First-principles data

Formula, Space group, Case, Functional, Remark, Formation enthalpy [eV per atom], experimental value
GeSb2Se4, -, two-dimensional crystal, rev-vdW-DF2, -, -0.20, -
Sc6Ru4FeCo, Pmmm, periodic 1/1 multilayer, AM05, doubtful: it includes the strain energy of another functional's geometry, -0.36, -
U2SbAsSe2, P21/m, 2 + 2 superlattice, DFT-LDA, doubtful: it includes the strain energy of another functional's geometry, -0.78, -
MoCo3Ni4, I4/mmm, -, PET-OMat-S (machine-learned potential), -, 0.00, -
tungsten trioxide, P6_3, -, r2SCAN meta-GGA, doubtful: two programs disagree under PBEsol, -2.25, "WO3 (P21/c): formation enthalpy -842.91 kJ/mol (single crystal, 298.15 K, bomb calorimetry)"
L12 Ag3In, -, -, SG4, -, -0.06, -
ScInTe2, R3m, -, PET-OMat-S (machine-learned potential), -, -0.86, -
TiNiGeSi, Pm, -, DFT (PBEsol), -, -0.46, -
Fe6AlCd, Pm-3, periodic 1/1 multilayer, DFT-LDA, -, 0.14, -
Ir3Sn, Pm-3m, -, OFR2, doubtful: it includes the strain energy of another functional's geometry, 0.04, -
AgAuAl2, Pm, periodic 3/3 multilayer, DFT (PBEsol), -, -0.26, -
MoNi, Pmma, -, HSE06 hybrid DFT, -, 0.12, -
CuAl2-type dimolybdenum boride, -, -, MACE-MPA-0 (machine-learned potential), -, -0.34, "formation enthalpy -25.5 kcal/mol, or -0.369 eV/atom (298 K)"
TaWAs2, Pmc2_1, periodic 1/1 multilayer, DFT (PBEsol), -, -0.29, -
Sc3BiSe2, Immm, -, SevenNet-l3i5 (machine-learned potential), -, -1.28, -
VCrPt2, P4/mmm, 1 + 1 superlattice, RPA@PBEsol, doubtful: it includes the strain energy of another functional's geometry, -0.40, -
Ga4TeSeS2, P3m1, periodic 1/1 multilayer, r2SCAN+D3(BJ), -, -0.63, -
ZrNi2Ge2, I4/mmm, -, WC, doubtful: it includes the strain energy of another functional's geometry, -0.62, -
TaNbV2Cr2, Imm2, periodic 1/1 multilayer, DFT (PBEsol), -, -0.13, -
GeScBiS2Te2, Pmm2, periodic 2/2 multilayer, DFT (PBEsol), -, -0.57, -
Mo2CoNi, I4/mmm, -, DFT (PBEsol), -, 0.00, -
CuIrAl4, Pmmn, periodic 2/2 multilayer, HSE06 hybrid DFT, -, -0.50, -
HfZrIn6, P4/nmm, periodic 2/2 multilayer, PET-OMat-S (machine-learned potential), -, -0.15, -
Cs2AuCuTeSe, Cm, periodic 1/1 multilayer, r2SCAN meta-GGA, -, -0.83, -